Calculations on tetragonal NaLaS2 (sodium lanthanum sulfide) (space group I4_1/amd, tetragonal) (I41/amd starting geometry) with PBE+D3 yield a calculated minimum direct energy gap of 2.482 eV. With HSE06@PBE, we obtain for tetragonal ordered Mg0.75Zn0.25O (space group P4/mmm, tetragonal) (under uniaxial strain of -3.6% in the [001] direction) a calculated minimum direct energy gap of 5.158 eV. Calculations on Pb2MgSeTe2 (space group P-3m1) with HSEsol yield a calculated minimum direct energy gap of 1.158 eV. With vdW-DF2, we obtain for MgLa2TiO6 (space group P21/c) (at 9 GPa) a calculated minimum direct energy gap of 3.258 eV.